Simulation summary

C20H22MnN12O4 (P-1) by r²SCAN+rVV10 → cell volume per atom 9.3 Å3/atom
Hf2VAuN (P4/mmm) by r2SCAN → antiferromagnetic-to-paramagnetic transition temperature 513 K, T$_{MFA}$ 888 K, Curie–Weiss temperature -515 K, magnon bandwidth 290 meV, maximum magnon propagation speed 110 km/s, minimum magnon velocity v$_{min}$ 45 km/s
C$_{5}$H$_{12}$Cl$_{2}$N$_{4}$OZn (P$\bar{1}$) by HSE06 → theoretical direct band gap 5.86 eV, theoretical electronic band gap E$_{g}$ with SOC included 5.77 eV
Au$_{3}$Si$_{2}$Y$_{2}$ (C2/m) by r2SCAN → reflectivity at 450 nm 52 %, reflectivity at 550 nm 52 %, reflectivity at 633 nm 54 %, reflectivity at 650 nm 54 %
ZrZnSi (P-6m2) by r2SCAN → principal EFG component V$_{zz}$ at the Zr site -1.98 ×10²¹ V/m², zirconium electric field gradient (EFG) asymmetry parameter 0.00, magnitude of the Zr quadrupole coupling constant 8.41 MHz, maximum zirconium nuclear quadrupole resonance (NQR) frequency 2.52 MHz, principal EFG component V$_{zz}$ at the Zn site -0.11 ×10²¹ V/m², zinc electric field gradient (EFG) asymmetry parameter 0.00
Au$_{4}$Sb$_{3}$Sn (Pm$\bar{3}$m) by r2SCAN → Im ε$_{inter}$ at ħω = 0.5 eV 48, Im ε$_{inter}$ at ħω = 0.75 eV 52, Im ε$_{inter}$ at ħω = 1 eV 30, Im ε$_{inter}$ at ħω = 1.25 eV 27, Im ε$_{inter}$ at ħω = 1.5 eV 24, Im ε$_{inter}$ at ħω = 2 eV 23
Ni$_{2}$SnZr$_{2}$ (P4/mbm) by r2SCAN → Zr 4d contribution to N(E$_{F}$) in states per eV per Zr atom 0.58, Ni 3d contribution to N(E$_{F}$) in states per eV per Ni atom 0.29, Sn 5s contribution to N(E$_{F}$) in states per eV per Sn atom 0.020, Sn 5p contribution to N(E$_{F}$) in states per eV per Sn atom 0.19
BaGaInPt₂ (P4/nmm) by r2SCAN → mean Bader effective charge Q$_{B}$ of Ba 1.32 e, mean Bader effective charge Q$_{B}$ of Pt -1.16 e, mean Bader effective charge Q$_{B}$ of In 0.47 e, mean Bader effective charge Q$_{B}$ of Ga 0.52 e
NbPdTi$_{2}$ (P4/mmm) by r2SCAN → reflectance dip wavelength 390 nm, minimum reflectance of the dip 52 %
B$_{2}$Ru$_{3}$Tm (P6/mmm) by r2SCAN → avg. Bader vol. (Tm) 14.2 Å3, avg. Bader vol. (Ru) 15.8 Å3, avg. Bader vol. (B) 7.9 Å3
Al$_{8}$Ca$_{3}$Y (R3m) by r2SCAN → Ca 3d contribution to N(E$_{F}$) in states per eV per Ca atom 0.37, Y 4d contribution to N(E$_{F}$) in states per eV per Y atom 0.76, Al 3p contribution to N(E$_{F}$) in states per eV per Al atom 0.29
As$_{4}$Fe (C2/c) by r2SCAN → electron mass 5° off the a-axis 0.37 m_0, electron effective mass along the b axis 0.92 m_0, electron effective mass at 5° from c* 1.3 m_0
CoTa$_{2}$ (I4/mcm) by r2SCAN → mean Bader effective charge Q$_{B}$ of Ta 0.65 e, mean Bader effective charge Q$_{B}$ of Co -1.30 e
Mg$_{2}$NpRb$_{3}$S$_{6}$ (C2/m) by r²SCAN+rVV10 → Np–S nearest-neighbor distance 2.63 Å, Mg–S nearest-neighbor distance 2.65 Å, Rb–S nearest-neighbor distance 3.26 Å
MgNiSrZn$_{2}$ (Imm2) by r2SCAN → ρλ product along the least favorable axis 16.6 ×10⁻¹⁶ Ω m²
As$_{4}$Hf$_{2}$Pd$_{4}$Ti (Pm) by r2SCAN → elastic modulus c$_{46}$ 1.1 GPa
In$_{3}$MgZr$_{2}$ (Cmmm) by r2SCAN → elastic modulus c$_{44}$ 63.3 GPa, elastic modulus c$_{55}$ 75.2 GPa, elastic modulus c$_{66}$ 51.6 GPa
ordered Sr$_{0.5}$Ca$_{0.5}$At$_{2}$ (P2/m) by r²SCAN+rVV10 → Ca–At nearest-neighbor distance 3.24 Å, Sr–At nearest-neighbor distance 3.36 Å
Cu$_{2}$Ga$_{3}$Sr (Cmcm) by r2SCAN → colour parameter L* 82, CIE 1976 a* coordinate 0.00, b* value 0.00, colour coordinate C* (CIELAB) 0.00
ScIn4Cl7 (C2/m) by r²SCAN+rVV10 → mean Bader effective charge Q$_{B}$ of Sc 2.01 e, mean Bader effective charge Q$_{B}$ of In 0.79 e, mean Bader effective charge Q$_{B}$ of Cl -0.74 e
As$_{3}$C$_{3}$Ta$_{4}$V$_{2}$ (C2/c) by r2SCAN → principal EFG component V$_{zz}$ at the V site 0.78 ×10²¹ V/m², vanadium electric field gradient (EFG) asymmetry parameter 0.77, magnitude of the V quadrupole coupling constant 0.978 MHz, maximum vanadium nuclear quadrupole resonance (NQR) frequency 0.196 MHz
Al$_{2}$GaI$_{8}$Rb (P$\bar{3}$) by r²SCAN+rVV10 → Al–I nearest-neighbor distance 2.54 Å, Ga–I nearest-neighbor distance 3.22 Å, Rb–I nearest-neighbor distance 4.22 Å
Al$_{2}$BaCu$_{4}$ (I4/mcm) by r2SCAN → N(E$_{F}$) 0.49 per eV per atom
CuSe₇SiTb₃ (P6₃) by r2SCAN → m$_{e}$* 0.73 m_0